DFT results

Calculations on the reaction CH3* → CH2* + H* (decomposition of an adsorbed fragment; the group's H moves to a surface Si atom that is bonded to its site, and its C atom bonds to a surface Si atom that is bonded to its site) at neighbouring atoms of two dimers in one row (Si-CH3 and Si-H) on otherwise clean, 2×1-reconstructed silicon(001) (2.36 nm² supercell) with HSE06-D3(BJ)//r2SCAN+rVV10 (remark: a state with two lone dangling bonds may have a lower, spin-polarized form; its k-points omit Γ, so the gap may be too wide) yield a computed thin-slab band gap including surface states with the products adsorbed of 0.79 eV.

Calculations on the etch step (*O)3SiF + HF(g) + NH3(g) → (*O)2SiF2 + *OH + NH3(g) (HF breaking the Si-O back bond, with NH3 as the proton's relay) on a-SiO2 (1.4 free OH nm⁻²) (central Si with r(Si–F) = 1.58 Å and r(Si–O) = 1.63, 1.63, 1.65 Å before reaction, scissile bond 1.65 Å, A_cell = 1.45 nm²) with r2SCAN+rVV10 (remark: one patch of a glass that a learned potential made; one site of one small amorphous model; the surface is metastable, as it has a lower form) yield a computed electronic band gap of the thin slab prior to the step, with surface states included of 5.83 eV and a computed thin-slab band gap including surface states after the reaction step and removal of any gaseous product of 5.84 eV.